Simulation summary

HfPt₂Se₅Te (Cm) | DFT (PBEsol) (remark: without LO-TO splitting) | highest zone-center phonon 248 cm⁻¹
(112̄0)-oriented PbCdSeTe surface (R3m), d_slab = 8.7 Å | DFT-LDA | electron affinity 3.71 eV
(010)-oriented GeSi₂N₄ surface (P2₁/m), d_slab = 5.9 Å | hybrid DFT (HSE06) | ionization energy 7.01 eV
PbCrO₄ (lead chromate) (Cmmm), (010) surface plane, d_slab = 10.1 Å | DFT (PBEsol) | work function 5.78 eV
(112̄0)-oriented Nb₂CN surface (P6̄m2), d_slab = 4.5 Å | optB88-vdW (remark: doubtful: it includes the strain energy of another functional's geometry) | surface energy 3.07 J/m²
MnSb (manganese antimonide), (112̄0)-oriented slab, approx. thickness 8 Å, Ni instead of the outermost Mn | DFT (r2SCAN) | theoretical band gap 0.00 eV
SrPd₂As₂ (I4/mmm) | DFT (PBE) | density of states within about 0.4 eV of the Fermi level 0.438 states/eV per atom
Rb₃Au₃Sb₂ (R3̄m) | DFT-LDA | formation energy -0.40 eV per atom